{"compound": "orthorhombic LaAsS", "space_group": "Pnma", "method": "HSE06 with spin–orbit coupling", "undoped thermopower at 300 K with ∇T along b [uV/K]": -45, "undoped thermopower at 600 K with ∇T along b [uV/K]": -51, "undoped thermopower at 900 K with ∇T along b [uV/K]": -50}
{"compound": "monoclinic Ba2GeAs2", "space_group": "P21/c", "method": "r2SCAN with spin–orbit coupling", "remark": "The undoped crystal's own electrons and holes change the coefficient by 10 μV/K or more up to 10¹⁸ per cm³ at 600 K and up to 10¹⁹ at 900 K, and the second set's often at heavier doping and lower temperature too. Those values, of which some even have their sign reversed, hang on the gap, and on giving electrons and holes the same relaxation time. r2SCAN usually makes a gap too narrow. HSE06 gives these bands a gap of 0.91 eV", "300 K thermoelectric power (TEP) without doping [uV/K]": -302}
{"compound": "triclinic Ge7Si25", "space_group": "P1", "method": "r2SCAN with spin–orbit coupling", "remark": "The undoped crystal's own electrons and holes change the coefficient by 10 μV/K or more up to 10¹⁹ per cm³ at 900 K, and the second set's often at heavier doping and lower temperature too. Those values hang on the gap, and on giving electrons and holes the same relaxation time. r2SCAN usually makes a gap too narrow. HSE06 gives these bands a gap of 1.04 eV", "600 K thermoelectric power (TEP) without doping [uV/K]": -33, "900 K thermoelectric power (TEP) without doping [uV/K]": -2}
{"compound": "tetradymite Bi2Te2S", "method": "r2SCAN with spin–orbit coupling", "remark": "The undoped crystal's own electrons and holes change the coefficient by 10 μV/K or more up to 10¹⁸ per cm³ at 300 K, up to 10¹⁹ at 600 K and up to 10²⁰ at 900 K, and the second set's often at heavier doping and lower temperature too. Those values, of which some even have their sign reversed, hang on the gap, and on giving electrons and holes the same relaxation time. r2SCAN usually makes a gap too narrow. HSE06 gives these bands a gap of 0.18 eV", "600 K thermoelectric power (TEP) without doping [uV/K]": -56, "900 K thermoelectric power (TEP) without doping [uV/K]": -31}
{"compound": "orthorhombic Bi3Sr2", "space_group": "Pnna", "method": "r2SCAN with spin–orbit coupling", "remark": "The undoped crystal's own electrons and holes change the coefficient by 10 μV/K or more up to 10²¹ per cm³ at 300 K, up to 10²¹ at 600 K and up to 10²¹ at 900 K, and the second set's often at heavier doping and lower temperature too. Those values, of which some even have their sign reversed, hang on the overlap, and on giving electrons and holes the same relaxation time. r2SCAN can close a real gap. HSE06 gives these bands no gap", "300 K thermoelectric power (TEP) without doping [uV/K]": -9}
{"compound": "orthorhombic SnCsPS4", "space_group": "Pnma", "method": "r2SCAN with spin–orbit coupling", "Seebeck coefficient Sa of the undoped material at 900 K [uV/K]": -1144, "undoped thermopower at 900 K with ∇T along b [uV/K]": 202, "undoped thermopower at 900 K with ∇T along c [uV/K]": -123}
{"compound": "orthorhombic PtPd2MgO6", "space_group": "Cmmm", "method": "HSE06 with spin–orbit coupling", "undoped thermopower at 300 K with ∇T along c [uV/K]": 354, "undoped thermopower at 600 K with ∇T along c [uV/K]": 333, "undoped thermopower at 900 K with ∇T along c [uV/K]": 265}
{"compound": "monoclinic AsSeS", "space_group": "P21", "method": "HSE06 with spin–orbit coupling", "900 K thermoelectric power (TEP) without doping [uV/K]": 6}
{"compound": "rhombohedral Al2CO (aluminium monoxycarbide)", "space_group": "R-3m", "method": "r2SCAN with spin–orbit coupling", "remark": "The undoped crystal's own electrons and holes change the coefficient by 10 μV/K or more up to 10¹⁸ per cm³ at 900 K, and the second set's often at heavier doping and lower temperature too. Those values hang on the gap, and on giving electrons and holes the same relaxation time. r2SCAN usually makes a gap too narrow. HSE06 gives these bands a gap of 1.76 eV", "Seebeck coefficient Sa of the undoped material at 600 K [uV/K]": -198, "undoped thermopower at 600 K with ∇T along c [uV/K]": -1089}
{"compound": "rhombohedral ordered HgTe0.8Se0.2", "space_group": "R3m", "method": "r2SCAN with spin–orbit coupling", "remark": "The undoped crystal's own electrons and holes change the coefficient by 10 μV/K or more up to 10¹⁹ per cm³ at 300 K, up to 10²⁰ at 600 K and up to 10²⁰ at 900 K, and the second set's often at heavier doping and lower temperature too. Those values, of which some even have their sign reversed, hang on the overlap, and on giving electrons and holes the same relaxation time. r2SCAN can close a real gap. HSE06 gives these bands no gap", "undoped thermopower at 300 K with ∇T along c [uV/K]": -94, "undoped thermopower at 600 K with ∇T along c [uV/K]": -45, "undoped thermopower at 900 K with ∇T along c [uV/K]": -5}
{"compound": "hexagonal In2Zn2S5", "space_group": "P63mc", "method": "HSE06 with spin–orbit coupling", "undoped thermopower at 600 K with ∇T along c [uV/K]": -783}
{"compound": "monoclinic LaSiP3", "space_group": "P21/c", "method": "r2SCAN with spin–orbit coupling", "remark": "The undoped crystal's own electrons and holes change the coefficient by 10 μV/K or more up to 10¹⁸ per cm³ at 900 K, and the second set's often at heavier doping and lower temperature too. Those values hang on the gap, and on giving electrons and holes the same relaxation time. r2SCAN usually makes a gap too narrow. HSE06 gives these bands a gap of 1.27 eV", "intrinsic S(900 K) along the σ_max axis [uV/K]": 35}